Yb2HfZrSb2 in P-4m2 by r²SCAN+rVV10 => ρ 9.39 g/cm^3, energy relative to the most stable decomposition products 46 meV per atom, cohesive energy (E_coh) 4.68 eV per atom, DOS at the Fermi level 0.74 per eV per atom
PrMg2 in P4/nmm by DFT-r2SCAN => ρ 3.85 g/cm^3, energy relative to the most stable decomposition products 10 meV per atom, DOS at the Fermi level 0.53 per eV per atom